SnTaVS6 (P312), 2D form, 1 layer | DFT (LDA) | E_vac − E_F 5.82 eV